Computed values

Compound & Space group & Theory & Density of states within about 0.2 eV of the Fermi level [states/eV per atom] & Mean Fermi velocity [10⁵ m/s] & Drude plasma energy (mean over directions) [eV] & Resistivity times mean free path, ρλ (mean over directions) [10⁻¹⁶ Ω m²] \\
\hline
TiCuZnAl & F-43m & r²SCAN & 0.464 & 3.789 & 3.990 & 15.14 \\